DFT results

Crystal	Space group	Method	Maximum absolute site-projected moment within U spheres [Bohr magnetons]
LiPbUCl6	P-31c	HSE	2.71